wolframite-type ScNbO₄ (space group P2/c)
functional: r²SCAN+rVV10
low-frequency dielectric constant: 24.6

Pd₂SnPo (space group P-6m2), wavelength: 633, thickness: 10
functional: PBE, from the optical spectrum
intraband plasma energy ħω_p: 5.54 eV

strontium calcium lead sulfide (SrCaPb₂S₄) (space group P4/nmm)
functional: r²SCAN
volume: 26.1 A^3/atom

barium gallium selenide (BaGa₂Se₄) (space group I422)
functional: HSE06
calculated min. direct gap: 3.11 eV

potassium copper arsenide (K₃Cu₃As₂) (space group R-3m), temperature: 600, doping: 20
functional: r²SCAN
n-type Nv*K* at 600 K and a carrier density of 10²⁰ cm⁻³: 5.0
n-type power factor anisotropy at 600 K (best-axis peak over worst-axis value at the same doping): 2.5
p-type Fermi surface complexity factor Nv*K* at 10²⁰ cm⁻³ and 600 K: 1.8
ratio of the maximum p-type power factor along the best axis to the worst-axis power factor at the same carrier concentration and 600 K: 1.3

La3Y4Pd2Ag3 (space group P4/mmm), no spin
functional: r²SCAN
crystal density: 7.06 g/cm^3
cohesive energy per atom: 4.19 eV/atom

NiTl intermetallic (space group P6/mmm)
functional: r²SCAN+rVV10
net spin moment: 0.00 μB per atom

Na₂ZnSn₅ intermetallic (space group I-42d)
functional: HSE06
calculated min. direct gap: 0.34 eV

cesium lead bismuth sulfide (CsPbBiS₃) (space group P3m1)
functional: r²SCAN
high-frequency dielectric constant: 8.25

TlBi₂ intermetallic (space group Cmmm)
functional: r²SCAN
crystal density: 10.77 g/cm^3
E_compound − E_competing phases: 32 meV atom⁻¹
cohesive energy per atom: 2.20 eV/atom
DOS at the Fermi level: 0.48 per eV per atom

rhodium palladium lead antimonide (RhPdPbSb) (space group P3m1)
functional: PBEsol with the coupling to phonons
electronic specific heat coefficient γ: 6.97 mJ/(mol K²)

BaTl₂Bi intermetallic (space group Fm-3m), wavelength: 300, thickness: 10
functional: PBEsol
minimum ħω_p over polarizations: 5.23 eV
ratio of the second-largest to the largest principal plasma energy: 1
reflectance (300 nm): 61 %
−Re(ε)/Im(ε) at a wavelength of 300 nm: 0.92
CIE 1976 lightness (L*): 83
CIELAB a*: -3